Simulation summary

| crystal | functional | result |
|---|---|---|
| substitutional P on Si site 3 (2 Ti, 1 Ge and 2 Si neighbors) in plane 1 of the amorphous Ti₀.₆₂(Si,Ge)0.38/Si₀.₅Ge₀.₅ interface (sample 1) | r²SCAN (VASP, relaxed, cells: 2) | segregation energy from the bulk -1.27 eV; shift of the electron barrier -0.134 eV; volume added by the dopant -2.69 Å³ |
| P-doped a-Ti₀.₅₀Si₀.₅₀/Si contact (sample 1, dopant on Si site 9 in the film, coordination 6 Ti + 3 Si) | r²SCAN (VASP, relaxed, k points: 4) | segregation energy from the bulk -0.97 eV; shift of the electron barrier 0.024 eV; volume added by the dopant 0.532 Å³ |
| B-doped a-Ti₀.₅₀Si₀.₅₀/Si contact (sample 6, dopant on Si site 3 in plane 4, with 4 Si neighbors) | HSE06 with spin–orbit coupling | segregation energy from the bulk -0.53 eV; shift of the electron barrier 0.817 eV |
| sample 10 of the contact of amorphous Ti₀.₅₀(Si,Ge)0.50 on Si₀.₅Ge₀.₅ with Ge replaced by Ga at plane 3, site 3 (2 Ge and 2 Si neighbours) | r²SCAN (VASP, relaxed) | segregation energy from the bulk -0.37 eV; shift of the electron barrier 0.350 eV; volume added by the dopant -3.86 Å³ |